Simulation summary

| Crystal | Symmetry | Case | Method | Remark | Energy of substitution [eV] |
|---|---|---|---|---|---|
| Tl2AlF5 | Cmcm | In substituting for Tl, 1 in 8 | GGA-PBEsol | - | 0.4 |
| SrAg3Se3 | R-3 | Bi substituting for Ag (Bi_{Ag}), 1-in-12 replacement | rev-vdW-DF2 | doubtful: it includes the strain energy of another functional's geometry | -0.6 |
| Mn2VPO7 | Cm | Al substituting for Mn (Al_{Mn}), 1-in-8 replacement | HSE | doubtful: the cell isn't fully relaxed | -2.2 |
| InAsS3 | Pnma | Bi substituting for As (Bi_{As}), 1-in-8 replacement | rVV10 | - | -0.8 |
| In7P2As2Sb3 | Cm | Bi substituting for As (Bi_{As}) (site 2 of 2), 1-in-6 replacement | r²SCAN+SOC | doubtful: it includes the strain energy of another functional's geometry | 0.8 |
| Co2HfSi2 | I4/mmm | Ir substituting for Hf, 1 in 5 | PET-OMAD-S (machine-learned potential) | - | 3.2 |
| Ti3SnO8 | P2 | N substituting for O (N_{O}) (site 2 of 4), 1-in-32 replacement | GGA-PBEsol | - | 5.1 |
| D022 NbPd3 | - | Ca substituting for Nb (Ca_{Nb}), 1-in-9 replacement | r²SCAN | - | -0.3 |
| ordered Hg0.8Zn0.2Se0.2Te0.8 | I-4 | Al substituting for Hg (Al_{Hg}), 1-in-12 replacement | HSE | doubtful: it includes the strain energy of another functional's geometry | -0.1 |
| In6N4PAs | P3m1 | O substituting for N (O_{N}) (site 3 of 4), 1-in-12 replacement | LAK | doubtful: it includes the strain energy of another functional's geometry | -2.7 |
| Fe6Co5Pd | P-3m1 | Au substituting for Co (Au_{Co}) (site 3 of 3), 1-in-15 replacement | GGA-PBEsol | - | 1.2 |
| MgHfZn11 | P-1 | Ga substituting for Zn (Ga_{Zn}) (next to 10 Zn), 1-in-22 replacement | r²SCAN+SOC | doubtful: it includes the strain energy of another functional's geometry | 0.3 |
| Nb3Au | Pm-3n | Y substituting for Nb, 1 in 24 | HSE | - | 0.2 |
| Ti2Ni | Fd-3m | Ga substituting for Ni, 1 in 8 | MS1 | doubtful: it includes the strain energy of another functional's geometry | -0.1 |
| low-cristobalite AlPO4 | C2221 | Si substituting for Al, 1 in 4 | r²SCAN | - | 5.3 |
| V5Se4 | I4/m | Ag substituting for vanadium (Ag_{V}) (12-fold site), 1-in-15 replacement | r²SCAN | - | 2.9 |